formula; case; functional; remark; Si-Cl distance in the transition state (breaking bond) [Å]; magnitude of the transition state's imaginary frequency (rigid slab) [cm-1]; net Bader charge on the adsorbate in the transition state [e]; zero-point correction to the forward barrier [eV]
SiH₃Cl(ads) → SiH₃(ads) + Cl(ads) on Si-terminated TaSi₂(101̄2), N(CH₃)₂-precovered at 3.9 nm⁻²; slab cell with a surface area of 1.53 nm²; rev-vdW-DF2; the layer rearranges into a higher form than its reference, and a lower one may exist; 3.63; 35; -0.92; -0.04